LaPdSi in P63/mmc by HISS → calculated E_gap 0.00 eV
TiNb2 in I4/mmm, no. 139 by N12 → density of states within about 0.2 eV of the Fermi energy 1.814 states/eV per atom, average band velocity magnitude at E_F 3.216 10⁵ m/s, free-carrier plasma energy averaged over all directions 6.183 eV, intraband plasma energy for polarisation parallel to the basal plane 6.682 eV, ω_p ∥ c 5.041 eV, direction-averaged ρλ 5.041 10⁻¹⁶ Ω m²